compound & space group & system & method & remark & result \\
\hline
ordered Ga0.5Al0.5N & No. 156 & under biaxial strain of +1% in the (0001) plane & GGA-PBEsol & - & unit-cell parameter a 3.178 Å; c-axis length 5.070 Å; D_calc 4.672 g/cc; mean NN distance 1.916 Å; min. Al–1NN distance 1.901 Å; longest Al–neighbour distance in the first coordination sphere 1.918 Å \\
AlBN2 & R3m & -1% biaxial strain in the (0001) plane & PET-MAD-S 1.6 (machine-learned potential) & without LO-TO splitting & highest-frequency Γ mode without LO–TO splitting 1051 cm⁻¹ \\
ordered Ge0.2Si0.8 & No. 160 & +1.5% axial strain in the [11-20] direction & GGA-PBEsol & - & volume 21 Å³ per atom \\
ordered Ge0.5Sn1.5ZnO3 & No. 99 & - & r2SCAN+rVV10 & doubtful & effective mass of electrons 1.53 m_e \\
Sc2O2Te & No. 139 & - & LAK & - & volume 17 Å³ per atom \\
ordered Ge0.5Si2.5N4 & No. 6 & - & GGA-PBEsol & - & static relative permittivity 9 \\
MnCuAsBr & No. 156 & under 4 GPa pressure & PW91 & - & total magnetic moment per atom 0.9 μ_B/atom \\
B4Sb3P & No. 215 & - & GGA-PBEsol & - & computed minimum direct band gap 0.833 eV \\